Computed values

1. rearranged form of amorphous SiO2 with OH, then modified (added HF: 0.7 per nm²), recoil ejection of F from the surface, T = 0 K, cell area A = 1.45 nm², outward recoil ⊥ surface, F bound to 1 surface Si, height −1.47 Å relative to the topmost atom: r2SCAN molecular dynamics (remark: not checked against measurements; a learned potential made the glass) outward kinetic energy of the emitted fluorine atom far from the surface, estimated for a recoil of 9.178 eV 0.65 eV, outward kinetic energy of the emitted fluorine atom far from the surface, estimated for a recoil of 10.23 eV 2.13 eV